1. one Pd atom on free-standing graphene with a six-atom hole (one ring) whose 6 rim atoms are replaced by N, where it lands: r2SCAN+rVV10 (remark: the spin state depends on the k-mesh) Hirshfeld moment of Pd 0.80 μB, net spin moment 1.03 μB